rev-vdW-DF2 gives (2,4-dimethylpentadienyl)(ethylcyclopentadienyl)ruthenium adsorbed on Ru(0001), with a quarter layer of O in hcp hollows (2×2) (coverage 0.99 per nm², intact) a minimum C-Ru distance between adsorbate C and surface Ru of 2.34 Å.